DFT results

At the r²SCAN level, a Zn atom (bonded to 5 O; 3.64 Å from the defect) at interstitial H (charge -1; as H on metal; nearest metals Zn at 1.7 Å, In at 1.8 Å, Ga at 2.5 Å, Zn at 3.3 Å and Zn at 3.3 Å) in amorphous InGaZnO4 quenched at 270 K/ps (remark: such values missed their lab check; a learned potential made the glass; usually not the lowest form at this charge; the sign means little, as η is near 1) shows a ⁶⁷Zn quadrupolar coupling constant C_Q of 6.5 MHz and a η (EFG) of 0.96.